| Crystal | Symmetry | Case | Functional | Calculated band-gap energy [eV] | measured |
|---|---|---|---|---|---|
| MgZn3Se4 | Pm | on the lattice of MgZn3S4 | PBEsol | 2.06 | - |
| Ga3Al5As4Sb4 | R3m | - | PBE0 | 1.20 | - |
| GaIn3P3As | Pm | at 4 GPa | N12-SX | 1.74 | - |
| Hg5ZnSe2Te4 | Cm | at 2 GPa | HISS | 0.37 | - |
| Y2Zr2Ir4AlGa | C222 | - | HISS | 0.00 | - |
| HfTiSSe3 | P3m1 | - | LAK | 0.20 | - |
| NbHfZr2Se8 | C2/m | +2% biaxial strain in the (100) plane | r2SCAN+rVV10 | 0.00 | - |
| Ta3AlB8 | P6/mmm | - | HSE06 | 0.00 | - |
| Zn5BeS3Te3 | P3m1 | - | HSE06 | 1.27 | - |
| Sn2SiC | P3m1 | -1% uniaxial strain along [0001] | HSE06 | 0.00 | - |
| In2AlMgSr2 | Cm | +2.25% uniaxial strain along [010], other dimensions held | PBEsol+D3(BJ) | 0.00 | - |
| CuLaMg2P3 | P63/mmc | - | PBEsol | 0.00 | - |
| SrH2PbO2BrCl | Cm | - | HSE06 | 4.41 | - |
| dirubidium oxide | P42/mnm | - | r2SCAN | 0.49 | - |
| dimagnesium silicate | P-3m1 | - | DD-r2SCANH | 8.99 | Mg2SiO4 (forsterite, Pnma): band gap 8.7 eV (300 K, normal-incidence specular reflectance) |
| Hf2CP | P63/mmc | - | HSE06 | 0.00 | - |
| LiK2CsCl4 | Cmmm | - | r2SCAN+D3(BJ) | 5.50 | - |
| Pb2SSe2Te | P3m1 | - | PBEsol+SOC | 0.00 | - |
| CsLiSe | P-6m2 | - | MGGAC | 3.31 | - |
| CuC2N2Se2 | P-1 | - | HISS | 1.75 | - |
| ordered Sn0.2Si0.8 | C2/m | - | evGW0@r2SCAN | 0.66 | - |
| Ba2CdWO6 | I4/m | at 6 GPa | HSE06 | 4.67 | - |
| 3R-molybdenum(IV) sulfide | R3m | at 2 GPa | PBEsol+DMFT | 0.79 | - |
| Zn6Cu2Ag2LuLa | Imm2 | +1.6% biaxial strain in the (010) plane | HSEsol | 0.00 | - |
| fluorite cadmium(II) fluoride | - | - | HISS+SOC | 6.38 | band gap 8.0 eV (approximate) |
| geikielite (magnesium metatitanate) | - | -1.5% uniaxial strain along [0001] | HSE06 | 5.25 | unstrained MgTiO3 (geikielite, R-3): band gap 3.7 eV |
| RhCdTlBr6 | P312 | on the lattice of TlCdRhCl6 | r2SCANh | 2.24 | - |
| InRuAs | P-62m | - | SCAN | 0.00 | - |
| Ti2CuAs3 | P-4m2 | on the lattice of CuHf2As3 | HSE06 | 0.00 | - |
| hafnium monosulfide | P63/mmc | - | HSE06 | 0.00 | - |
| Ga4SrO7 | C2/c | - | SCAN0 | 5.36 | - |
| TaTiN | P31m | - | PBEsol | 0.00 | - |